Simulation summary

trigonal Rb3LiPu2O9 in P-3m1, no. 164; r2SCAN meta-GGA; E_hull 58 meV per atom; cohesive energy per atom 4.67 eV atom⁻¹; volumetric mass density 6.43 g/cm³; formation energy with SOC -2.354 eV atom⁻¹
tetragonal K5CoO2Te in P4/mmm, no. 123; r²SCAN+rVV10; density of states effective mass for electrons 1.4 m0; CB effective density of states at room temperature 4.1e+19 cm⁻³; energy separation to the next conduction band of the same spin 0.03 eV; hole effective mass 24 m0; density of states effective mass of holes 11 m0; valence band effective density of states N_v at room temperature 9.5e+20 cm⁻³
rhombohedral Ca3Au4Bi in R-3m, no. 166; r2SCAN meta-GGA; real dielectric function ε_1(633 nm) -4.0; Im(ε) at 633 nm 22
Cs2RbFeCl6 in Fm-3m; r²SCAN+U+rVV10 shifted to the HSE06 gap; refractive index extrapolated to infinite wavelength 1.72; high-frequency dielectric constant ε_∞ 2.97; index of refraction at 589 nm 1.77; Abbe no. 17; direct absorption onset at α = 1 μm⁻¹ 3.57 eV; computed offset of the absorption onset above the band gap 0.16 eV
orthorhombic La3TeO7 in Cmcm, no. 63; r2SCAN meta-GGA; Fermi-level DOS projected onto La 5d orbitals (per eV per La atom) 0.029; Fermi-level DOS projected onto La 4f orbitals (per eV per La atom) 0.015; Fermi-level DOS projected onto Te 5s orbitals (per eV per Te atom) 0.32; Fermi-level DOS projected onto Te 5p orbitals (per eV per Te atom) 0.039; Fermi-level DOS projected onto O 2p orbitals (per eV per O atom) 0.088
orthorhombic ZrRhAl in Pnma, no. 62; r2SCAN meta-GGA; ε″ (interband, 3 eV) 17; ε″ (interband, 5 eV) 8.9
monoclinic Pt4Ge2Bi3 in C2/m, no. 12; r2SCAN meta-GGA; unscreened Drude plasma energy 4.78 eV; lowest principal unscreened plasma frequency 3.15 eV; lowest-energy plasmon 17.57 eV; localised surface plasmon Q factor (−ε_1/ε_2) for 633 nm light 0.15; solar absorptance at zero transmittance 36 %; VLT (10 nm film) 17 %
orthorhombic Ta2MnB2 in Immm, no. 71; r2SCAN meta-GGA; volume 11 Å³/atom
rhombohedral Ta12W in R-3m, no. 166; r2SCAN meta-GGA; E_form 0.1 eV atom⁻¹
cubic MgHfCoNi in F-43m, no. 216; r2SCAN meta-GGA; largest sphere-integrated spin magnetisation 1.39 μB
trigonal MnRh3Al2 in P-3m1, no. 164; r2SCAN meta-GGA; ε″ (interband, 0.5 eV) 24; ε″ (interband, 0.75 eV) 22; ε″ (interband, 1 eV) 19; ε″ (interband, 1.25 eV) 22; ε″ (interband, 1.5 eV) 22; ε″ (interband, 2 eV) 18
cubic Ba2Mg6CuZn in Fm-3m, no. 225; r2SCAN meta-GGA; magnetic moment per atom 0.2 μB/atom
ScAu3 in I4/mmm; r2SCAN meta-GGA; wavelength at the reflectance minimum 530 nm; dip reflectance 41 %
monoclinic Ca2CrAsO6 in P21/m, no. 11; r²SCAN+U; average spin moment m_s per Cr site including the moments it induces 3 μB
orthorhombic ZnTaNbO6 in P21212, no. 18; HSE06 hybrid DFT; computed direct band gap 5.11 eV; bandgap calculated with spin–orbit coupling (SOC) 5.06 eV; computed E_g^dir (with SOC) 5.09 eV
trigonal MnFeGe in P-3m1, no. 164; r2SCAN meta-GGA; magnetic moment per atom 0.6 μB/atom
TaPd5 in Cmmm; r2SCAN meta-GGA; nearest-neighbour Pd–Pd distance 2.71 Å; closest Ta–Pd contact distance 2.71 Å
orthorhombic Fe2V3O8 in Cmc21, no. 36; HSE06 hybrid DFT; computed direct band gap 1.72 eV
monoclinic Cr2Mn3C2 in C2/c, no. 15; r2SCAN meta-GGA; Fermi-level DOS projected onto Cr 3d orbitals (per eV per Cr atom) 0.41; Fermi-level DOS projected onto Mn 3d orbitals (per eV per Mn atom) 0.36; Fermi-level DOS projected onto C 2p orbitals (per eV per C atom) 0.099
orthorhombic Ba2YAlTe5 in Cmc21, no. 36; r²SCAN+rVV10; m_e* 0.46 m0
monoclinic Sr2CrF8 in C2/m, no. 12; HSE06 hybrid DFT; computed direct band gap 3.03 eV
cubic ScNiCuGa in F-43m, no. 216; r2SCAN meta-GGA; wavelength at the reflectance minimum 400 nm; dip reflectance 34 %
La2Zn in C2/m; r2SCAN meta-GGA; reflectivity for light of wavelength 450 nm 71 %; reflectivity for light of wavelength 550 nm 73 %; reflectivity for light of wavelength 633 nm 69 %; reflectivity for light of wavelength 650 nm 69 %
Ra2PbThO6 in R-3; r2SCAN meta-GGA; ⟨q_Bader⟩(Ra) 1.62 e; ⟨q_Bader⟩(Pb) 2.10 e; ⟨q_Bader⟩(Th) 2.67 e; ⟨q_Bader⟩(O) -1.33 e